According to LC-ωPBE-D3(BJ)/SMD//B3LYP-D4, the Br₂ + Cd(OH)(SH)(H₂O)₂ reaction yielding SHBr + CdBr(OH)(H₂O)₂ in water (non-ionized species at 1 mol·L⁻¹ in pure water, solvent not modeled explicitly) (remark: checked against only a few measurements) has a ΔrG(25 °C) of -95.5 kJ mol⁻¹.